{"compound": "SnSrS2", "space_group": "No. 8", "method": "AFQMC", "atomization energy per atom [eV/atom]": 4.256}
{"compound": "chalcopyrite beryllium silicon nitride", "method": "AFQMC", "atomization energy per atom [eV/atom]": 5.898}
{"compound": "ZnNaBN2", "space_group": "No. 119", "method": "AFQMC", "atomization energy per atom [eV/atom]": 4.051}
{"compound": "ordered CaSe0.5Te0.5", "space_group": "No. 166", "method": "AFQMC", "atomization energy per atom [eV/atom]": 4.224}
{"compound": "ordered In0.5Ga0.5S0.5Te0.5", "space_group": "No. 1", "method": "AFQMC", "atomization energy per atom [eV/atom]": 3.221}
{"compound": "Sn3GaC3N", "space_group": "No. 6", "method": "AFQMC", "atomization energy per atom [eV/atom]": 4.671}
{"compound": "GaGe3C3N", "space_group": "No. 6", "method": "AFQMC", "atomization energy per atom [eV/atom]": 5.211}
{"compound": "GaAlBAs3", "space_group": "Imm2", "method": "AFQMC", "atomization energy per atom [eV/atom]": 3.791}
{"compound": "AgBO2", "space_group": "C2/c", "method": "AFQMC", "atomization energy per atom [eV/atom]": 5.220}
{"compound": "AlKGeO4", "space_group": "No. 82", "method": "AFQMC", "atomization energy per atom [eV/atom]": 5.277}
{"compound": "KAlS2", "space_group": "I-42d", "method": "AFQMC", "atomization energy per atom [eV/atom]": 4.143}
{"compound": "CaB2SiO6", "space_group": "No. 148", "method": "AFQMC", "atomization energy per atom [eV/atom]": 6.464}
{"compound": "GaCdAsSe", "space_group": "No. 160", "method": "AFQMC", "atomization energy per atom [eV/atom]": 2.955}
{"compound": "MgH4O2BrCl", "space_group": "No. 8", "method": "AFQMC", "atomization energy per atom [eV/atom]": 3.560}
{"compound": "SrNa2O2", "space_group": "No. 164", "method": "AFQMC", "atomization energy per atom [eV/atom]": 3.872}
{"compound": "TlCsTe", "space_group": "No. 156", "method": "AFQMC", "atomization energy per atom [eV/atom]": 2.581}
{"compound": "GaAlSeS", "space_group": "P3m1", "method": "AFQMC", "atomization energy per atom [eV/atom]": 3.919}
{"compound": "CaMgSe2", "space_group": "No. 160", "method": "AFQMC", "atomization energy per atom [eV/atom]": 3.836}
{"compound": "BaSrO2", "space_group": "P4/mmm", "method": "AFQMC", "atomization energy per atom [eV/atom]": 5.108}
{"compound": "CsCaH2F", "space_group": "P4/mmm", "method": "AFQMC", "atomization energy per atom [eV/atom]": 3.226}
{"compound": "ordered Sr0.5Ca0.5Br2", "space_group": "No. 10", "method": "AFQMC", "atomization energy per atom [eV/atom]": 3.909}
{"compound": "LiInO2", "space_group": "I-42d", "method": "AFQMC", "atomization energy per atom [eV/atom]": 4.312}
{"compound": "SrSiF6", "space_group": "R-3", "method": "AFQMC", "atomization energy per atom [eV/atom]": 5.217}
{"compound": "ordered KCaAs0.5P0.5", "space_group": "No. 115", "method": "AFQMC", "atomization energy per atom [eV/atom]": 2.757}